m-Hf$_{0.5}$Zr$_{0.5}$O$_2$ ($\bar{1}$01) slab in vacuum (P21/c, 8 cation layers), Hf and Zr in alternate planes, with 5 H2O taken up on each face per 35 Å² cell
functional: one-shot HSE06 on r²SCAN+rVV10 orbitals and geometries
remark: not checked against measurements; some molecules are loosely bound and turn easily; sensitive to the arrangement of H; the k-mesh can miss a band edge
depth of the bulk conduction band minimum below the mean vacuum level of the two faces: 1.56 eV

slab model of the tetragonal HfO$_2$ (110) surface (P42/nmc, free-standing, 8 cation layers), indexed on a 3.6 × 3.6 × 5.2 Å cell, bare
functional: r²SCAN+rVV10
remark: not checked against measurements; it may have no barrier to the lower form; only metastable; the k-mesh can miss a band edge
depth of the bulk conduction band minimum below the mean vacuum level of the two faces: 3.04 eV